Simulation summary

Compound & Symmetry & System & Theory & Maximum site-projected spin moment [μB] \\
\hline
La2S3 & C2/m, No. 12 & neutral vacancy on the S sublattice (site 2 of 2), 30-atom cell & Hartree-Fock & 0.174 \\